HSE06 (partly with r2SCAN force constants) + T-matrix and Boltzmann transport run on zinc-blende GaAs in F-43m, C on Ga's site, charge -1, no free-carrier scattering (remark: the same calculation in r2SCAN missed its lab check on dopants that give free carriers; the defect's scattering is probably a little low; from a small supercell, whose images affect the defect strongly; the force constants are rough) finished: critical defect concentration for a 10% drop in κL at room temperature = 7.4e+18 per cm³, critical defect concentration for a 50% drop in κL at room temperature = 9.6e+19 per cm³
PBEsol (partly with r2SCAN force constants) + T-matrix and Boltzmann transport run on zinc-blende GeSi in F-43m, substitutional vanadium on the silicon site, ordered cell, defect charge -1, 2S = 2, no phonon scattering by free carriers (remark: the same calculation in r2SCAN missed its lab check on dopants that give free carriers; leaves out scattering by the defect's spin or reorientation; from a small supercell, whose images affect the defect strongly; the real, disordered material conducts heat much less well) finished: critical defect concentration for a 10% drop in κL at room temperature = 2.6e+18 per cm³, critical defect concentration for a 50% drop in κL at room temperature = 5.2e+19 per cm³
HSE06 (partly with r2SCAN force constants) + T-matrix and Boltzmann transport run on ZnInGaO4 in R3m, S on O's site, ordered model, (1 Ga + 3 Zn)-coordinated O site, neutral, averaged over directions (remark: the same calculation in r2SCAN missed its lab check; the real, disordered material conducts heat much less well) finished: critical defect concentration for a 10% drop in κL at room temperature = 6.5e+19 per cm³
HSE06 (partly with r2SCAN force constants) + T-matrix and Boltzmann transport run on 4H-carborundum, substitutional gallium on the silicon site, 4H phase, defect on the Si h site, charge state -1, without free-carrier scattering, orientationally averaged (remark: the same calculation in r2SCAN missed its lab check on dopants that give free carriers; the defect's scattering is probably a little low; from a small supercell, whose images affect the defect strongly) finished: critical defect concentration for a 10% drop in κL at room temperature = 3.8e+18 per cm³, critical defect concentration for a 50% drop in κL at room temperature = 8.7e+19 per cm³
HSE06 (partly with r2SCAN force constants) + T-matrix and Boltzmann transport run on C (carbon) in Fd-3m, substitutional manganese dopant, q = -1, without phonon-carrier scattering (remark: the same calculation in r2SCAN missed its lab check on dopants that give free carriers; from a small supercell, whose images affect the defect strongly) finished: critical defect concentration for a 10% drop in κL at room temperature = 1.3e+18 per cm³, critical defect concentration for a 50% drop in κL at room temperature = 2.1e+19 per cm³
PBEsol (partly with r2SCAN force constants) + T-matrix and Boltzmann transport run on zinc-blende boron monophosphide, substitutional carbon on the phosphorus site, q = -1, without phonon-carrier scattering (remark: the same calculation in r2SCAN missed its lab check on dopants that give free carriers; from a small supercell, whose images affect the defect strongly) finished: critical defect concentration for a 10% drop in κL at room temperature = 2.8e+19 per cm³, critical defect concentration for a 50% drop in κL at room temperature = 4.4e+20 per cm³
HSE06 (partly with r2SCAN force constants) + T-matrix and Boltzmann transport run on alpha-aluminium oxide in R-3c, substitutional manganese on the aluminum site, charge state +1, 3 unpaired electrons, free-carrier scattering neglected, directionally averaged (remark: the same calculation in r2SCAN missed its lab check on dopants that give free carriers; the defect's scattering is probably a little low; leaves out scattering by the defect's spin or reorientation) finished: critical defect concentration for a 10% drop in κL at room temperature = 1.4e+20 per cm³
HSE06 (partly with r2SCAN force constants) + T-matrix and Boltzmann transport run on Si (elemental silicon), substitutional oxygen dopant, -1 charge state, spin 1/2, O relaxed to an interstitial-like position next to its vacated site, excluding scattering by free carriers (remark: the same calculation in r2SCAN missed its lab check on dopants that give free carriers; leaves out scattering by the defect's spin or reorientation; from a small supercell, whose images affect the defect strongly) finished: critical defect concentration for a 10% drop in κL at room temperature = 2.7e+18 per cm³, critical defect concentration for a 50% drop in κL at room temperature = 4.9e+19 per cm³
PBEsol (partly with r2SCAN force constants) + T-matrix and Boltzmann transport run on monoclinic gallia, substitutional aluminum on the gallium site, tetrahedral Ga site, neutral charge state, directionally averaged (remark: the same calculation in r2SCAN missed its lab check) finished: critical defect concentration for a 10% drop in κL at room temperature = 2.9e+20 per cm³
PBEsol (partly with r2SCAN force constants) + T-matrix and Boltzmann transport run on cubic aluminium phosphide, substitutional oxygen on the phosphorus site, defect charge +1, O in a relaxed off-site position, scattering by free carriers excluded (remark: the same calculation in r2SCAN missed its lab check on dopants that give free carriers; the defect's scattering is probably a little low) finished: critical defect concentration for a 10% drop in κL at room temperature = 6.4e+18 per cm³, critical defect concentration for a 50% drop in κL at room temperature = 9.9e+19 per cm³
r2SCAN + T-matrix and Boltzmann transport run on monoclinic hafnium dioxide in P21/c, substitutional tin on the hafnium site, q = -2, without phonon-carrier scattering, orientational average (remark: this method missed its lab check on dopants that give free carriers; the defect's scattering is probably a little low; the host's anharmonic force constants fit less well than usual) finished: critical defect concentration for a 10% drop in κL at room temperature = 5.1e+19 per cm³, critical defect concentration for a 50% drop in κL at room temperature = 7.2e+20 per cm³